r²SCAN+rVV10 gives CF$_{2}$ScY (#156) a net spin moment of 0.00 μB/atom.